Simulation summary

Q: What does BEEF-vdW give for Ta2Se in P4/nmm, No. 129 ((001) biaxial strain, ε = -3%)?
A: The D(E) averaged from about 0.2 eV below to about 0.2 eV above EF is 0.766 states/eV per atom, the strain energy per atom is 33.20 meV atom⁻¹ and the mean in-plane normal stress in the tension-positive convention is -8.773 GPa.

Q: What does PET-MAD-S 1.6 (machine-learned potential) give for Ir7Sn in Fm-3m, No. 225 (remark: without LO-TO splitting)?
A: The maximum zone-center phonon frequency (no LO-TO splitting) is 223 cm⁻¹.

Q: What does HSE06+D3(BJ) give for TiSnS2Se2 in Cm, No. 8 (uniaxial [010] strain of -0.8%)?
A: The cell volume per atom is 21.5 Å3/atom.

Task: estimate the SOGGA result for In5GaP5Sb in Pmm2, No. 25.
Answer: formation energy from the elements -0.12 eV per atom

Task: estimate the r2SCAN result for MnAu9Ni2 in P4/mmm, No. 123 (remark: doubtful: it includes the strain energy of another functional's geometry).
Answer: formation energy from the elements 0.01 eV per atom

Q: What does PBEsol give for AsSb in C2/m?
A: The Debye temperature from elastic constants is 250.3 K.

Task: estimate the HSE06 result for CsRbPtH4 in I-4m2, No. 119 (uniaxially strained by +2% along [100], zero transverse strain).
Answer: calculated minimum direct band gap 3.665 eV, strain energy per atom 0.509 meV atom⁻¹ and uniaxial normal stress (compression negative) 0.349 GPa

Q: What does r2SCAN give for CoCu6Al7 in P2/m, No. 10?
A: The unit cell dimension a is 6.565 Å, the b is 2.898 Å, the length of lattice vector c is 9.409 Å, the density is 5.908 g/cc, the mean distance to the closest neighbouring atom is 2.512 Å and the conventional unit cell angle β is 98.91 °.